monoclinic Pb2Sn2S2TeSe (space group Pm, monoclinic), +2.4% axial strain in the [100] direction
functional: HSE06
calculated Eg (direct): 1.353 eV

rhombohedral Al2GaIn2N5 (space group R3m, rhombohedral)
functional: PBEsol
bulk modulus: 165 GPa

orthorhombic Pd3MnO6 (space group Cmmm, orthorhombic)
functional: MACE-MPA-0 (machine-learned potential)
mean atomic volume: 11.6 A^3/atom

Y3SbTe2 (space group P-3m1)
functional: r2SCAN
ρ0λ along c: 16.68 10⁻¹⁶ Ω m²

monoclinic ZnW (space group P21/m, monoclinic)
functional: r2SCAN
remark: doubtful
⟨vF⟩: 5.175 10⁵ m/s

monoclinic BiTl2Ag3O6 (space group C2/m, monoclinic), +1.6% isotropic strain within the (100) plane
functional: PET-OMAD-S (machine-learned potential)
remark: without LO-TO splitting
ω_max(Γ): 522 1/cm

tetragonal MnSr2O2F2 (space group I4/mmm, tetragonal), with the lattice vectors of Sr2CuO2F2
functional: PBEsol
magnetic moment per atom: 0.48 μB per atom

tetragonal AlInTaHf (space group P4mm, tetragonal)
functional: PBEsol
second-order elastic constant C33: 204.3 GPa
second-order elastic constant C44: 88.98 GPa
Drude plasma energy ħω_p averaged over directions: 4.363 eV
in-plane Drude plasma frequency: 4.649 eV
directionally averaged resistivity–mean free path product: 15.46 10⁻¹⁶ Ω m²
ab-plane ρ × λ: 13.21 10⁻¹⁶ Ω m²